Simulation summary

harmonic transition-state theory on RPBE//rev-vdW-DF2 gives the reaction Ti(N(CH3)2)* → Ti* + N(CH3)2* on Si/Ti-terminated Ti5Si3(0001) (remark: the program warned about an electronic state; its magnetic state may differ from rev-vdW-DF2's) a decadic logarithm of the forward rate coefficient in s⁻¹ at 200 °C of 6.5, a decadic logarithm of the forward rate coefficient in s⁻¹ at 300 °C of 7.6 and a decadic logarithm of the forward rate coefficient in s⁻¹ at 400 °C of 8.4. HSE gives A15 trimolybdenum silicide (remark: not checked against measurements) a resistivity–mean free path product, constant-λ approximation of 9.63 ×10⁻¹⁶ Ω m². RPBE predicts that off-center substitutional H at the Ni site in nickel disilicide (NiSi2) [Fm-3m] (remark: not checked against measurements; the real crystal may never be dilute in its defects) has a defect formation energy relative to the lowest-energy H site at the Ni-rich limit where a native defect becomes spontaneous of 1.44 eV, a defect formation energy relative to the lowest-energy H site at the Si-rich limit where a native defect becomes spontaneous of 0.00 eV and a ΔE_f relative to the most stable H site (midpoint chemical potentials) of 0.46 eV. ωB97X-D3(BJ) predicts that the pre-reaction complex of the gas-phase insertion WOCl4 + SiH2 → WO(SiH2Cl)Cl3 (spin multiplicity 1) has a tungsten–chlorine distance for the bond that the reaction cleaves of 2.42 Å, a W-Cl Mayer bond order (bond broken by the reaction) of 0.65, a tungsten–silicon distance for the bond that the reaction forms of 3.16 Å, a Mayer bond order (MBO) of the W–Si bond created during the reaction of 0.22, a silicon–chlorine distance for the bond that the reaction forms of 2.35 Å and a Mayer bond order (MBO) of the Si–Cl bond created during the reaction of 0.60. r2SCAN+rVV10 predicts that CF on an unpassivated Ge(100) wafer surface, p(2×2) with buckled dimers (0.78 intact molecules per nm²) (remark: at best metastable, as a reacted form is lower in r2SCAN+rVV10) has a closest bonding distance of adsorbate C to surface Ge of 2.02 Å and a largest C-F bond length change, adsorbed minus free molecule of 0.080 Å. PBEsol ΔSCF on r2SCAN geometries predicts that an O atom (bonded to 4 Al at 1.82 to 1.96 Å; 4.3 Å into the amorphous Al2O3 from the electrode's outer plane) in a stack of TaN(001)/amorphous Al2O3/TaN(001) with an excess of 4.8 O atoms nm⁻² (remark: atoms' shifts narrowly missed their lab check; one small model of the interface; the stack has a lower, rebuilt form; the shift's zero is unsure by a few tenths of an eV) has an O 1s binding energy shift relative to the average in amorphous Al2O3 at 3 to 5.5 Å from the metal of -0.05 eV, an O 1s ΔBE (initial state only, vs. the a-Al2O3 average taken 3–5.5 Å from the metal) of -0.09 eV and a ΔBE(O 1s) from final-state screening (vs. a-Al2O3 average at 3–5.5 Å from the metal) of 0.04 eV. PBEsol + Boltzmann transport with a constant relaxation time predicts that molybdenum phosphide (MoP) [P-6m2] (DFT-r2SCAN optimised crystal structure) (remark: the same calculation in r2SCAN missed its lab check on Hall coefficients for a constant mean free path; the mean Hall coefficient's sign depends on the scattering that is assumed) has a weak-field ordinary Hall coefficient at 295 K with the magnetic field along the a axis of 0.947 ×10⁻¹⁰ m³/C, an ordinary Hall coefficient R_0 in the low-field limit (T = 295 K, H ∥ c, negative for electrons) of -3.08 ×10⁻¹⁰ m³/C and a 295 K ordinary Hall coeff. (low field, avg. over directions, − for electrons, + for holes) of -0.395 ×10⁻¹⁰ m³/C. ωB97M-V//ωB97X-D3(BJ) gives the gas-phase reaction Hf(CH3)2Cp2 + SiCl(OSiH3)3 → Hf(CH3)Cp2Cl + Si(CH3)(OSiH3)3 (second reactant: a molecular model of a chloride; surface modeled: silica) a κ_Eckart (highest TS, 100 °C) of 1, a κ_Eckart (highest TS, 200 °C) of 1, a κ_Eckart (highest TS, 300 °C) of 1 and a κ_Eckart (highest TS, 400 °C) of 1. scalar-relativistic CCSD(T) gives a pair of neutral Cl and Lu atoms in vacuum (lowest-energy state found, separate α and β spatial orbitals) (remark: less sure, as one determinant describes the pair poorly; unlike r2SCAN's) a net unpaired electron count at an internuclear distance of 1 Å of 2. vdW-DF2 gives H2S adsorbed on a bare CoSi2(111) slab with a Si-Co-Si surface trilayer (0.91 intact molecules per nm²) (remark: at best metastable, as a reacted form is lower in r2SCAN+rVV10) a closest bonding distance of adsorbate S to surface Co of 2.41 Å. r²SCAN gives a Ga atom (bonded to 4 O; 3.05 Å from the defect) at interstitial H (charge +1; as a hydroxyl; nearest metals Zn at 2.4 Å, In at 2.6 Å, In at 2.6 Å, Ga at 2.9 Å and Ga at 3.0 Å) in amorphous indium gallium zinc oxide with an atomic ratio of In:Ga:Zn = 1:2:1 (remark: such values missed their lab check; a learned potential made the glass) a ⁷¹Ga quadrupole coupling constant (C_Q) of 13.3 MHz and an EFG tensor asymmetry of 0.59. r2SCAN-D4//ωB97X-D3(BJ) gives the gas-phase dissociative ionization e⁻ + RuMe → Ru + CH3⁺ + 2 e⁻ (remark: not checked against measurements; an atom's spin-orbit lowering may be too small) a thermodynamic threshold energy at 0 K of 12.38 eV. rev-vdW-DF2 predicts that CH2C(O)CHN(CH2)CH2O adsorbed on Cu(111) has a shortest interfacial C–Cu bond, adsorbate C to surface Cu of 2.08 Å, a shortest interfacial O–Cu bond, adsorbate O to surface Cu of 2.02 Å, a largest C-C bond length inside the adsorbate of 1.46 Å, a longest C–O bond in the adsorbed species of 1.40 Å and a longest C–N bond in the adsorbed species of 1.48 Å. a collision-limit estimate on r2SCAN-D4//PBE0-D3(BJ) predicts that the gas-phase reaction IrCl → Ir + Cl (remark: not checked against measurements; spin-orbit coupling is treated only roughly) has a maximum possible log10 k∞ at 200 °C, k∞ in s⁻¹ of -24.1, a maximum possible log10 k∞ at 300 °C, k∞ in s⁻¹ of -17.2 and a maximum possible log10 k∞ at 400 °C, k∞ in s⁻¹ of -12.4. PBE0-D3(BJ)//ωB97X-D3(BJ) gives the gas-phase dissociation ZrF3(OH) → ZrF3 + OH (remark: not checked against measurements) a ΔE_diss(0 K) of 5.39 eV. r2SCAN+rVV10 gives the reaction HBr(g) → HBr(surface, split or whole) on HBr-dosed m-ZrO2(-111), initially clean, at an uptake of 3.0 HBr nm⁻² (1.33 nm² surface cell) (remark: not checked against measurements; a rebuilt layer, which a real surface needn't reach) an integral reaction energy at this coverage, averaged from zero coverage of -2.05 eV and an interval-averaged reaction energy (coverage from 1.5/nm² to the current coverage) of -1.85 eV. r2SCAN+rVV10 gives the reaction Si-O + HBr → Si-Br + H-O of one molecule with one Si-O bond in organosilicate glass (SiCOH) with two methyl groups to three Si (modelled as Si27C18O45H54) (at one 1.62 Å bond picked as typical, with the attacked Si bonded to 4 O, and the leaving O to 2 Si at an angle of 139° to the bond, at the transition state) (remark: the glass is a bond-switching model) a leaving-group distance d(Si–O_lg) at the attacked Si of 1.84 Å, a Si–Br_mol distance at the attacked Si of 2.69 Å, a Br(molecule)–H(transferred) distance of 2.01 Å and a leaving O–transferred H separation of 1.01 Å. LC-ωPBE gives a Si dangling bond (backed by two Si and one Ge, a centre of the Pb family) near the interface of SiO2 on fully strained Si0.75Ge0.25(001) (a_∥ = a_Si) (0.9 Å into the Si0.75Ge0.25 from interface 1, total charge 0, reaction: Si• + HF → Si-F + H) (remark: one path at one site in one model; the released atom ends up bonded, not free; not checked against measurements) a forward energy barrier of 1.76 eV. RPBE//rev-vdW-DF2 gives CH2NH* → CH2* + NH* on the Al-terminated γ-TiAl (110) surface (remark: not checked against measurements) a reaction energy at infinite separation of the adsorbed species of -1.24 eV. HSE predicts that Cl on O's site in HfSiO4 [I41/amd] (remark: the host's gap may be too narrow; this method missed its lab check) has a (+/−) level relative to the valence band maximum of 5.10 eV and a (+/−) level's depth below the conduction band minimum of 2.11 eV. TASK gives silicon dangling bond with two Si neighbors and one O neighbor, near the interface between Si(001) and HfO2 (0.6 Å above the lower Si(001)/HfO2 interface, in the Si, interface 2) (remark: one site in one model; the same calculation in HSE06 failed its lab check) an energy of the 0/-1 charge transition level above the valence-band maximum of silicon of 0.87 eV. r²SCAN gives a Ga atom (bonded to 4 O; 3.66 Å from the defect) at an O vacancy holding one H (charge -1; as H on metal; the missing O was bonded to 2 Ga and 2 Zn; nearest metals Ga at 1.8 Å, Ga at 2.2 Å, Zn at 2.4 Å, Zn at 2.6 Å and Zn at 2.9 Å) in amorphous In-Ga-Zn oxide (In:Ga:Zn = 1:3:6) (remark: such values missed their lab check; a learned potential made the glass; metals trap two of the electrons, and in HSE06 such forms are almost never as stable as charge +1) a ⁷¹Ga quadrupole coupling constant (C_Q) of 13.5 MHz and an EFG tensor asymmetry of 0.42. r2SCAN with HSE06 band edges gives a C substitutional on O in rhombohedral barium titanate (at the chemical-potential limit giving the lowest formation energy, Δμ(C) = 0 eV, Δμ(O) = -4.56 eV (elemental references)) (remark: not checked against measurements) a formation energy at the VBM for charge state -2 of 8.47 eV. PBE0-D3(BJ) predicts that the gas-phase reaction WO(OH)4 → WO(OH)3 + OH has a d_reactant(W-O), leaving ligand of 1.927 Å, a Wiberg-Mayer bond order to the leaving group (total) of 0.81, an inverse compliance constant of the breaking bond of 298 N/m, a total Bader charge of the departing ligand in the reactant complex of -0.59 e and an electronic bond dissociation energy without fragment relaxation of 466 kJ/mol.